Calculated properties

* MgZnSnO4 in Imma, No. 74, put: In, on: Mg, density: saturated, kelvin: 300, level: hse06-edges: py-sc-fermi, on r2SCAN's energies with HSE06's band edges log10 of the electron carrier density n (cm⁻³) at 300 K 15.9, base-10 logarithm of the donor concentration in solid solution (atoms/cm³) 19.1, depth of E_F below the CBM at 300 K 0.16 eV
* rock-salt SrO in Fm-3m, put: donor, on: cation, density: saturated, kelvin: 300, level: r2scan: py-sc-fermi, on r2SCAN's energies and band edges log10 of the electron carrier density n (cm⁻³) at 300 K 20.2, base-10 logarithm of the donor concentration in solid solution (atoms/cm³) 20.2, depth of E_F below the CBM at 300 K -0.09 eV